Calculated properties

LAK with a full core hole on r²SCAN geometries predicts that an O atom (neighbours Zn at 1.87 Å (which has 3 O), In at 2.09 Å (5 O), In at 2.10 Å (5 O)) in amorphous InGaZnO4 with a low mass density of 4.75 g cm⁻³ (defect-free quenched configuration #4, spectral broadening 1 eV, measured ZnO peak used as the energy calibration standard) (remark: such values missed their lab check; a learned potential made the glass) has a rising-edge energy at 0.25 Mb in the O K-edge absorption spectrum of 531.04 eV, an E_centroid (O K-edge XAS, 528–548 eV) of 538.31 eV, a position of the 1st of 4 absorption peaks at the O K edge of 532.1 eV, an E_peak (O K-edge XAS, 2nd of 4 peaks) of 534.1 eV, a position of the 3rd of 4 oxygen K-edge X-ray absorption peaks of 539.0 eV and a location of the 4th of 4 maxima in the O K-edge absorption cross-section of 541.2 eV.